First-principles data

We ran HSE06 hybrid DFT on the (110) surface of V<sub>2</sub>MoAu [P4/mmm, No. 123] (film thickness 4.4 Å) (remark: doubtful: it includes the strain energy of another functional's geometry) and found that its surface energy is 1.93 J/m². When the (11-20) surface of MoRhCo<sub>2</sub> [P3m1, No. 156] (film thickness 5.3 Å) is calculated with SOGGA (remark: doubtful: it includes the strain energy of another functional's geometry), the surface energy is 2.82 J/m². When N substituting for O in a sheet of MoTlOCl4 (1 in 4) is calculated with DFT (PBEsol), the theoretical gap between filled and empty levels is 0.111 eV. When a substitutional arsenic impurity at the tellurium site (site 6 of 6) in Cd<sub>2</sub>ZnTe<sub>3</sub> [P1, No. 1] (1 out of 12) is calculated with HSE06 hybrid DFT, the theoretical widest gap near the Fermi level is 1.431 eV and the theoretical gap between filled and empty levels is 0.000 eV. We ran AM05 on SrMn2F6 [C2/m] (remark: not the ground state) and found that its largest spin moment on one atom is 4.635 μB. We ran HSE06 hybrid DFT on a neutral missing palladium atom (site 3 of 5) in HfPd<sub>14</sub>Ag [P4/mmm, No. 123] (supercell of 32 atoms) and found that its density of states within about 0.4 eV of the Fermi level is 0.751 states/eV per atom. When a neutral missing oxygen atom in Cu<sub>6</sub>NbO<sub>8</sub> [Fm-3m, No. 225] (supercell of 30 atoms) is calculated with HSE06 hybrid DFT, the density of states within about 0.4 eV of the Fermi level is 0.236 states/eV per atom. We ran revTPSS on neutral copper in an interstitial position in CsB<sub>3</sub>H<sub>3</sub> [Fm-3m, No. 225] (supercell of 28 atoms) and found that its theoretical widest gap near the Fermi level is 3.295 eV and its theoretical gap between filled and empty levels is 0.000 eV.